Computed values

| Compound | Symmetry | Case | Functional | Quadrupole coupling eQVzz/h of ⁹¹Zr [MHz] | Net spin on the atom (in its Voronoi cell) [electrons] |
|---|---|---|---|---|---|
| monoclinic ZrO2 | P21/c, monoclinic | interstitial oxygen neighboring silicon replacing zirconium, charge +1, spin 1/2, about C1 symmetry, nucleus: Zr with 8 O at 2.04 to 2.71 Å, 2.71 Å from the atom with the most spin | r2SCAN on HSE06 geometries | -58.3 | -0.003 |